DFT results

CuAgGa$_2$Br$_8$ (copper silver gallium bromide) (C2, no. 5), at 6 GPa / HSE06 / calculated electronic band gap: 3.45 eV
ZnIn$_2$Se$_4$ (zinc indium selenide) (P$\bar{4}$2m, no. 111), +1% (001) biaxial strain / GW (G0W0@r2SCAN) / calculated electronic band gap: 1.98 eV; vs measured: unstrained ZnIn2Se4 (phase not stated): band gap = 1.82 eV (single crystal, photoelectric measurements)
gamma-InSe (R3m, no. 160), at 4.5 GPa / HSE06+D3(BJ) (remark: doubtful: the k-points may have missed a band edge, or a crossing of bands) / calculated electronic band gap: 1.43 eV; vs measured: InSe (γ, R3m) at ambient pressure: band gap = 1.25 eV (single crystal, 298 K, PL peak energy, exfoliated multilayer flake about 20 nm thick, photoluminescence)
InGa$_2$BSb$_3$P (Cm, no. 8) / CAM-B3LYP / calculated electronic band gap: 2.05 eV